Computed values

Co(0001) slab with an adatom, reaction Co(HCOO)* → Co(HCOO)(g) at the added Co atom (originally bonded to 3 Co), surface unit cell of 1.31 nm² | RPBE//r2SCAN+rVV10 (remark: not checked against measurements; a state may be metastable) | energy cost of releasing the etch product from the surface into the gas phase: 3.20 eV
amorphous multicomponent oxide with In, Ga and Zn cations in a mole ratio of 2:1:3, H atom (neighbours In at 1.88 Å (which has 5 O), In at 2.07 Å (5 O); nearest O at 2.62 and 2.75 Å) at an O vacancy holding two H (charge 0; as two H on metals; the missing O was bonded to 1 In and 2 Zn; nearest metals Zn at 2.2 Å, In at 2.2 Å, Zn at 2.4 Å, In at 2.9 Å and Zn at 3.2 Å) | HSE06 on r2SCAN geometries (remark: such values missed their lab check, which had only other elements; a learned potential made the glass) | nuclear quadrupole coupling constant C_Q of ²H: 0.034 MHz | η (EFG): 0.84
Ru(0001), with a quarter layer of O in hcp hollows (2×2) | r2SCAN on r2SCAN+rVV10 geometries | E_vac − EF: 5.21 eV
elementary step CH₃C(CH₂)N* → CH₃C(CH)N* + H* at the Al/Ni-terminated (110) surface of NiAl | optB88-vdW//rev-vdW-DF2 (remark: the same calculation in rev-vdW-DF2 missed its lab check) | Ea from the adsorbed reactant: 0.78 eV
hydrogenated amorphous SiCN with 21 atomic percent hydrogen (simulated as Si₄₆N₃₂C₂₆H₂₈), reaction Si-H + HF → Si-F + H2 of one molecule with one Si-H bond, at one Si–H bond of length 1.48 Å chosen for an energetically low product, with nearest neighbours 1 H and 3 N for the attacked atom and 1 Si for the leaving atom | r2SCAN+rVV10 (remark: not checked against measurements; the glass is a bond-switching model; this glass's gap and easiest reactions may be those of defects) | pre-reactive complex energy relative to the separated reactants (free molecule and empty glass): -0.50 eV
amorphous oxide of In and Ga in the atomic ratio 1:1, Ga atom (bonded to 5 O; 3.71 Å from the defect) at an O vacancy holding one H (charge -1; as H on metal; the missing O was bonded to 1 In and 2 Ga; nearest metals Ga at 1.9 Å, Ga at 2.0 Å, In at 2.2 Å, In at 3.1 Å and Ga at 3.2 Å) | LAK on r2SCAN geometries (remark: such values missed their lab check; a learned potential made the glass; it may ionize in a larger cell; metals trap two of the electrons, and in HSE06 such forms are almost never as stable as charge +1) | ⁷¹Ga QCC (C_Q): 17.4 MHz
cuprite Cu₂O, oxygen vacancy defect, lowest-energy configuration for each charge state | r²SCAN (remark: not checked against measurements) | V_rel (q = 0): -19.5 Å³ | slope of the defect formation energy versus biaxial strain in the (001) plane (tensile positive) for charge state 0: 39 meV/% | strain coefficient of the formation energy for uniaxial stress along [110], tension positive, charge state q = 0: 8 meV/%
m-ZrO₂, pair made of an oxygen vacancy defect and a chlorine-for-oxygen substitution, lowest-energy configuration for each charge state | r²SCAN (remark: the supercell may bias an open shell's anisotropy; not checked against measurements) | rate of change of the formation energy with equibiaxial tensile strain in (001), charge +2, Fermi level at the top of the valence band: -147 meV/% | strain derivative of the defect formation energy under uniaxial tension along [100], charge state +2, Fermi level at the VBM: 38 meV/%
MoO(EtCp) adsorbed on Mo(110) | rev-vdW-DF2 | net charge of the adsorbed species by Bader analysis: -1.49 e | ΔΦ upon adsorption (1 adsorbate per 1.12 nm²): -1.03 eV | highest-frequency harmonic mode of the adsorbate: 3050 1/cm
β-Si3N4(0001) with 6.0 NH2 and 6.0 NH per nm², etch step (*N)2(*NH)Si(NH2) + HF(g) + NH3(g) → (*N)2SiF(NH2)···*NH2 + NH3(g) (HF adding across the Si-N back bond (to *NH), with NH3 as the proton's relay), 1.50 nm² cell | transition-state theory on r2SCAN+rVV10 (remark: this method missed its lab check on barriers; a lower path may exist) | log10(k/s⁻¹) from the adsorbed state at 25 °C: -12.6 | log10(k/s⁻¹) from the adsorbed state at 250 °C: -2.4 | log10(k/s⁻¹) from the adsorbed state at 600 °C: 3.1
an isolated pair of neutral Se and Br atoms, lowest electronic state found, positive if the Br end is positive | scalar-relativistic r2SCAN | permanent dipole moment (PDM) at R = 1.3 Å: 1.21 D | permanent dipole moment (PDM) at R = 1.4 Å: 1.23 D | permanent dipole moment (PDM) at R = 1.5 Å: 1.22 D | permanent dipole moment (PDM) at R = 1.6 Å: 1.16 D | permanent dipole moment (PDM) at R = 1.8 Å: 0.92 D | permanent dipole moment (PDM) at R = 2 Å: 0.52 D
tetragonal (P42/nmc) ZrO2 with Sn on 37.5% of the cation sites, stress-free, one quasi-random Zr20Sn12O64 cell | HSE06 on r2SCAN+rVV10 geometries (remark: not checked against measurements) | computed electronic band gap (counting any defect levels): 4.94 eV
Si DB with N_2O backbonding near the Si₂N₂O/Si(001) interface, 3.4 Å into the amorphous Si2N2O from interface 2, total charge 0, reaction: Si-H + HF → Si-F + H2 | RPBE (remark: one path at one site in one model; not checked against measurements) | saddle-point energy measured from the neutral passivated site and a gas-phase HF molecule at infinite separation: 2.10 eV | final-state energy relative to the isolated neutral passivated site and gas-phase HF: 0.08 eV | ΔE of reaction, isolated reactants to isolated products: -0.53 eV
amorphous InGaZnO4 of low density (5.53 g/cm³), Ga atom (neighbours O at 1.88, 1.90, 1.93 and 1.99 Å; H at 1.67 Å; nearest metal Zn at 2.93 Å; 1.67 Å from the defect) at interstitial H (charge -1; as H on metal; nearest metals Ga at 1.7 Å, Ga at 2.0 Å, Zn at 2.9 Å, Ga at 2.9 Å and Ga at 3.4 Å) | LAK ΔSCF on r2SCAN geometries (remark: not checked against measurements; a learned potential made the glass; usually not the lowest form at this charge; includes a lasting rearrangement of the glass; without the cell's charged background, about 0.2 eV higher per unit of positive charge) | gallium 2p core-level binding energy minus its mean value in the film without defects: -0.18 eV
hydroxylated cubic bixbyite In₂O₃(111) at a bridging OH coverage of 3.4 per nm², band of the skeletal bend at Mo bonded to Cl and three O (mixed with the skeletal bend at In bonded to six O; 3 modes per cell) at the reacting site after the step O-H* + MoO2Cl2 → O-MoO2Cl* + HCl, 1.8 nm² supercell | r2SCAN+rVV10 (remark: such values missed their lab check in r2SCAN+rVV10; the product may have lower forms) | ν̃_harm of the band's lowest-wavenumber component: 335 1/cm | harmonic vibrational frequency of the band's highest mode: 343 1/cm | harmonic wavenumber for polarization perpendicular to the surface: 343 1/cm | harmonic frequency ω as probed by a surface-parallel IR field: 338 1/cm
amorphous multicomponent oxide with In, Ga and Zn cations in a mole ratio of 1:3:6, O atom (neighbours Ga at 1.87 Å (which has 4 O), Zn at 2.07 Å (4 O), Zn at 2.07 Å (4 O), In at 2.24 Å (5 O)), defect-free quenched configuration #3, spectral broadening 1 eV, measured ZnO peak used as the energy calibration standard | r2SCAN with a full core hole (remark: not checked against measurements; a learned potential made the glass) | O K-edge absorption cross section at the 1st of 3 peaks: 1.43 Mb | absolute height of the 2nd of 3 peaks in the oxygen K-edge absorption spectrum: 0.69 Mb | O K-edge absorption cross section at the 3rd of 3 peaks: 0.56 Mb
an isolated pair of neutral Zn and Hf atoms, lowest electronic state found, head-on collision, by centre-of-mass energy | scalar-relativistic ωB97M-V (remark: not checked against measurements) | turning-point distance for a collision energy of 300 eV: 0.867 angstrom | turning-point distance for a collision energy of 1000 eV: 0.652 angstrom | turning-point distance for a collision energy of 3000 eV: 0.4764 angstrom
the gas-phase reaction Ta(NtBu)Et3 → Ta(NtBu)Et2 + Et | a collision-limit estimate on PBE0-D3(BJ) (remark: not checked against measurements) | upper bound on log10(k∞/s⁻¹) at 200 °C: -13.8 | upper bound on log10(k∞/s⁻¹) at 300 °C: -8.0 | upper bound on log10(k∞/s⁻¹) at 400 °C: -3.9
gas-phase dissociative ionization e⁻ + InH2Ph → InHPh⁺ + H + 2 e⁻ | B2GP-PLYP-D3(BJ)//ωB97X-D3(BJ) (remark: not checked against measurements) | 0 K thermochemical limit for the reaction: 9.03 eV
bare monoclinic HfO2(-111), ligand transfer O* + BF3 → O-BF2* + F*, which hands F to a top Hf atom (originally bonded to 6 O), 1.31 nm² cell | rev-vdW-DF2//r2SCAN+rVV10 (remark: not checked against measurements) | ΔE_ads before reaction (negative if bound): -2.15 eV | E(product) − E(separated reactants): -1.79 eV
amorphous In-Ga-Zn oxide (In:Ga:Zn = 3:1:2), O atom (bonded to 3 In and 1 Ga at 1.85 to 2.38 Å), defect-free, quenched sample 6 | r2SCAN with semicore states (remark: such values missed their lab check; a learned potential made the glass) | C_Q (e²qQ/h) of ¹⁷O: 2.95 MHz
bare RuAl(110), C atom (in C12H13Ru; bonded to 2 C and Ru, and to Ru of the surface) of reacted (benzene)(1,3-cyclohexadiene)ruthenium (split into C12H13Ru (on Al and Ru) and H (on Ru)), coverage 1.00 per nm² | r2SCAN ΔSCF on r2SCAN+rVV10 geometries (remark: not checked against measurements; other products may be lower) | core-level C 1s binding-energy shift (relative to C bonded to H, 2 C and Ru in gaseous Ru(C6H6)(chd), 1.42, 1.43 and 2.13 Å from its heavy neighbours, after adding the adsorbate-free surface's work function): -0.79 eV | initial-state part of the C 1s shift (relative to C bonded to H, 2 C and Ru in gaseous Ru(C6H6)(chd), 1.42, 1.43 and 2.13 Å from its heavy neighbours, after adding the adsorbate-free surface's work function): 1.89 eV | final-state (screening) part of the C 1s shift (relative to C bonded to H, 2 C and Ru in gaseous Ru(C6H6)(chd), 1.42, 1.43 and 2.13 Å from its heavy neighbours, after adding the adsorbate-free surface's work function): -2.68 eV
polar orthorhombic (Pca21) Hf0.5Zr0.5O2 with Mg on 3.12% of the cation sites and compensating vacancies on 1.56% of the O sites, stress-free, one quasi-random Zr16Hf15MgO63 cell, uniform polarization reversal with oxygen crossing the cation planes, through Pbcm | GGA-PBEsol (remark: the same calculation in r2SCAN+rVV10 missed its lab check; real films switch at far lower fields) | intrinsic Ec from the steepest slope of the path (forward): 16.0 MV/cm | backward-switching intrinsic Ec, from the steepest gradient of the energy–polarization path: 16.0 MV/cm
pair of neutral Ar and Sc atoms in vacuum, different orbitals for different spins, lowest state found | scalar-relativistic r2SCAN (remark: spin-contaminated, so the true ground state's may differ) | N↑ − N↓ at 3.25 Å separation: 1 | N↑ − N↓ at 3.5 Å separation: 1